First-principles data

## rhombohedral CsRbO8BrCl in R3m
MACE-MPA-0+D3(BJ) (machine-learned potential) results
remark: without LO-TO splitting
highest-frequency Γ mode without LO–TO splitting: 1019 cm⁻¹

## monoclinic Sr2NbN3 in C2/c, +2% biaxial strain in the (001) plane
HSE06 results
atomic volume: 18.1 Å³ per atom